Calculated properties

crystal & system & functional & remark & reaction energy per additional molecule on increasing the coverage from 0.7 to 1.3 nm⁻² [eV] & reaction energy per additional molecule on increasing the coverage from 1.3 to 2 nm⁻² [eV] \\
\hline
bare Cu(111) & inhibitor layer of (diethylamino)trimethylsilane (bound by SiMe3(NEt2) → SiC7H18N* + ½ H2), 1.48 nm² cell & r²SCAN+rVV10 & this method missed its lab check on layers' densities and losses; the full layer is unfavourable at 200 °C and 100 Pa; this layer may not form & 0.04 & 0.42 \\